Calculated properties

Task: estimate the DFT-PBEsol result for a neutral vacancy on the Zn sublattice (VZn) in spinel ZnIn2O4 (space group Fd-3m) (28-atom supercell) (remark: doubtful).
Answer: calculated largest gap near EF 1.368 eV

Q: What does DFT-PBEsol give for HfTa2NbC4 (space group C2/m)?
A: The density of states within about 0.4 eV of the Fermi energy is 0.301 states/eV per atom.

Task: estimate the DFT-PBE result for a substitutional Zn impurity at the Al site (ZnAl) (next to 11 Al, 2 Cu and 2 Ir) in IrCu3Al8 (space group C222) (dopant: Zn, 12.5%).
Answer: density of states within about 0.4 eV of the Fermi energy 0.384 states/eV per atom

Task: estimate the DFT-PBE result for a (100)-oriented surface of LiFeP (space group P4/nmm) (9.1-Å-thick slab) (remark: doubtful).
Answer: surface energy 1.65 J/m2

Task: estimate the DFT-PBEsol result for CsHgBr3 (space group P63/mmc).
Answer: heat of formation -1.17 eV/atom

Task: estimate the DFT (LDA) result for a (11-20)-oriented surface of NiGe (space group R-3m) (7.0-Å-thick slab).
Answer: density of states within about 0.2 eV of the Fermi energy 0.616 states/eV per atom

Q: What does revPBE+D3(BJ) give for Ge substituting for In in InAlN2 (space group Pmc21) (under +0.8% of biaxial strain in the (001) plane (on the ordered crystal's own axes), 1 in 8) (remark: doubtful: it includes the strain energy of another functional's geometry)?
A: The substitution energy E_sub is 0.91 eV.

Q: What does PBE+D3 give for a (11-20)-oriented surface of Ga2AlP2Sb (space group P3m1) (6.0-Å-thick slab)?
A: The calculated lowest direct band-gap energy E_dir is 0.231 eV.